Calculated properties

Hf$_3$Rh$_2$NiInAl$_2$ (Cm, no. 8), neutral aluminum-on-rhodium antisite, 27-atom cell, from the pure elements
functional: PBEsol
ΔE$_f$: 1.4 eV

Nb$_2$VAu (P4/mmm, no. 123), (110) surface, 6.8 Å film
functional: HISS
D(E) averaged from about 0.2 eV below to about 0.2 eV above E$_F$: 0.472 states/eV per atom

VFe$_4$AlSi$_2$ (R-3m, no. 166)
functional: r²SCAN
hole conductivity effective mass (directional harmonic mean): 0.552 mₑ

RbK2MoSe4 (I-42m)
functional: PBEsol
magnetic moment: 0.1 Bohr magnetons per atom

BaNbRhAs$_2$ (I-4m2, no. 119), (100) surface, 6.1 Å film
functional: PBEsol
surface energy σ: 1.4 J/m²

La2Co5B4 (Fmmm), Rh substituting for Co (site 2 of 3), 1 in 15
functional: r2SCAN+rVV10
ΔE$_{sub}$: -0.7 eV

Ti$_2$W$_5$C$_3$N$_4$ (P3m1, no. 156)
functional: r2SCAN+SOC
heat of formation: -0.6 eV per atom

Zr$_4$SnSe$_{10}$ (C2/m, no. 12), 2D sheet, 2 layers
functional: HSE06+D3
IP: 6.3 eV

Si$_4$C$_3$Ge (Pmn2$_1$, no. 31), boron replacing carbon (site 1 of 3), 1 in 12
functional: r²SCAN
D(E) averaged from about 0.4 eV below to about 0.4 eV above E$_F$: 0.080 states/eV per atom

SnGe$_6$ (R-3m, no. 166)
functional: LDA
D(E) averaged from about 0.4 eV below to about 0.4 eV above E$_F$: 0.052 states/eV per atom

YGaAl$_2$ (P4/mmm, no. 123), silicon replacing aluminum, 1 in 16
functional: r²SCAN
D(E) averaged from about 0.4 eV below to about 0.4 eV above E$_F$: 0.327 states/eV per atom

MgZn4Cd3S2Se2Te4 (P1)
functional: HSE06
average volume per atom: 28 Å³/atom

Mo2SSeTe2, neutral vacant Se site (VSe) in a sheet, 36-atom host supercell, chemical potentials taken from the elemental phases
functional: SevenNet-l3i5+D3(BJ) (machine-learned potential)
ΔE$_f$: 2.2 eV

NiBi (Cmcm), (100) surface, 9.2 Å film
functional: PBEsol
work function: 4.4 eV

Zr$_2$SnSiTe$_2$ (P-4m2, no. 115), tantalum replacing zirconium, 1 in 8
functional: HSE06
calculated energy of the lowest unoccupied state relative to the highest occupied state: 0.000 eV

Ti$_4$ZnAl$_{11}$ (P4mm, no. 99), gallium replacing aluminum (site 6 of 7), 9.09% Ga
functional: HSE06
D(E) averaged from about 0.4 eV below to about 0.4 eV above E$_F$: 0.262 states/eV per atom